Calculated properties

HISS predicts that an O vacancy near the interface of amorphous ZrO2 on amorphous Al2O3 (1.9 Å into the amorphous Al2O3 from interface 1, at a site bonded to 3 Al) (remark: one site in one model; includes a wider rearrangement of the stack; not converged with the cell's size; a lower structure may be missing; the same calculation in HSE06 missed its lab check) has a Fermi level above the amorphous ZrO2 VBM at which charge states +2 and 0 have equal formation energy of 5.25 eV.